With r2SCAN, we obtain for HfRh [Immm] a distance between the nearest hafnium and rhodium atoms of 2.70 Å.
With r2SCAN, we obtain for Al2 Mg1 Ti2 [P4/mbm] an Al–Al nearest-neighbor distance of 2.58 Å, a distance between the nearest titanium and aluminum atoms of 2.67 Å and a distance between the nearest magnesium and aluminum atoms of 2.95 Å.
With r2SCAN, we obtain for Co6Ga5Ge [Cmmm] a distance between the nearest cobalt and germanium atoms of 2.44 Å and a distance between the nearest cobalt and gallium atoms of 2.45 Å.
Calculations on Al2 Ba1 Mg9 [I41/amd] with r2SCAN yield a distance between the nearest magnesium and aluminum atoms of 2.93 Å and a distance between the nearest barium and magnesium atoms of 3.79 Å.